{"compound": "HoIrSi3", "space_group": "No. 107", "method": "r2SCAN", "modulus of rigidity [GPa]": 65, "Young's modulus [GPa]": 169}
{"compound": "Nd5GeSe4", "space_group": "No. 87", "method": "r2SCAN", "B_0 [GPa]": 74}